Fe<sub>3</sub>Ag in Pm-3m, no. 221 was studied in PBEsol, where its crystal density equals 9.087 g cm⁻³, its nearest-neighbor distance averaged over all atoms equals 2.611 Å, its unit-cell edge length a equals 3.692 Å, its average distance d<sub>avg</sub> from Ag to the 12 nearest atoms equals 2.611 Å and its average distance d<sub>avg</sub> from Fe to the 12 nearest atoms equals 2.611 Å.